DFT results

MnIr₂Sn (space group Fm3̄m, No. 225) | r2SCAN (remark: doubtful: the cell is unstable against strain in DFT) | C11 195.5 GPa | C12 232.3 GPa | C44 117.1 GPa
Sc2Ga2SnO8 (space group C2/m) | r2SCAN (remark: doubtful) | m_h* (harmonic average over directions) 3.423 mₑ
Rb2KNF6 (space group Fm-3m) | LDA | min. optical phonon freq. at Γ (imag. as negative) 44.26 cm⁻¹ | mean electronic dielectric constant ε_∞ 2.869 | n_∞ (orientational average) 1.694 | signed birefringence (n_ε − n_ω) 0.000
In₂Al₄N₅As (space group P3m1, No. 156) | MACE-MPA-0 (machine-learned potential) | ΔH_f -0.7 eV atom⁻¹
Xe (space group Im3̄m, No. 229), 4 GPa | PET-OMat-S+D3(BJ) (machine-learned potential) | enthalpy difference with respect to fcc -0.42 meV per atom
TiNb₂Sn (space group P4₂/mmc, No. 131) | PET-OMat-S (machine-learned potential) | min. optical phonon freq. at Γ (imag. as negative) 86.76 cm⁻¹
Ti5In4 (space group I4/mmm) | r2SCAN | atomic volume 19 Å³/atom
AgCu7O4 (space group C2/m) | SevenNet-l3i5 (machine-learned potential) | ΔH_f -0.4 eV atom⁻¹
CoFe (space group Pmma, No. 51) | mBEEF (remark: not the ground state) | magnetic moment per atom 2.1 μ_B/atom; vs observed: CoFe (CsCl type (B2), Pm-3m): saturation moment per atom 2.35 μB (atomically ordered)
CsTlHg2Sb2 (space group P-3m1) | MACE-MPA-0+D3(BJ) (machine-learned potential) | ΔH_f -0.2 eV atom⁻¹
TiOF (space group P4₁2₁2, No. 92) | MACE-MPA-0 (machine-learned potential) | atomic volume 12 Å³/atom
PdP₂ (space group Pa3̄, No. 205) | r2SCAN | polycrystalline Poisson's ratio ν (Hill average) 0.232 | polycrystalline longitudinal sound velocity 6.970 km/s | v_t (polycrystal) 4.117 km/s | θ_D from elastic constants 542.0 K